[r2SCAN] monoclinic Sr2MgIn2N4 (C2/m): density ρ = 5.48 g cm⁻³, formation energy with respect to competing phases = 45 meV per atom
[r2SCAN] ZrNbWN5 (P21): density ρ = 6.87 g cm⁻³, cohesive energy = 6.57 eV per atom